DFT results

orthorhombic barium magnesium sulfide BaMg2S3 (space group Immm), (010) facet, thickness t = 12.9 Å / WC (remark: doubtful: it includes the strain energy of another functional's geometry) / surface energy σ: 0.56 J/m²
rhombohedral WK3O3F3 (space group R3), point defect V(O)^×, relative to the pure elements, supercell of 30 atoms / PBEsol / defect formation energy: 5.38 eV
rhombohedral sodium technetium iodide Na2TcI6 (space group R-3), point defect Cl(I), 1/24 substitution / r²SCAN+rVV10 / D(E) averaged from about 0.4 eV below to about 0.4 eV above E_F: 0.822 states/eV per atom
orthorhombic Y2Au3Al4Sn intermetallic (space group C222), point defect Hg(Al) (site 1 of 3), 1/12 substitution / PBEsol (remark: doubtful: it relaxed to a cell whose proportions differ from the given one's by over 8%) / D(E) averaged from about 0.4 eV below to about 0.4 eV above E_F: 0.361 states/eV per atom
orthorhombic CaIrAu intermetallic (space group Imma) / PBEsol / Debye temperature from elastic wave velocities: 261.6 K
triclinic Zn6SiGe2O12 (space group P1) / r²SCAN+D3(BJ) / electron band mass: 0.33 m0
tetragonal calcium cobalt platinum silicide Ca2CoPt3Si4 (space group P-4m2), point defect V(Si)^× (site 1 of 3), supercell of 30 atoms / r²SCAN+rVV10 / D(E) averaged from about 0.4 eV below to about 0.4 eV above E_F: 0.466 states/eV per atom / spin polarization near E_F: 2.36 % / largest local spin magnetic moment μ_spin: 1.044 Bohr magnetons
cubic barium boride BaB6 (space group Pm-3m), point defect V(B)^×, supercell of 28 atoms / HSE06 (remark: doubtful: the moment doesn't fit the electron count, so bands are partly filled on this k-mesh) / calculated energy gap between occupied and unoccupied states: 0.000 eV / total magnetization of the cell: 0.750 Bohr magnetons / largest local spin magnetic moment μ_spin: 0.137 Bohr magnetons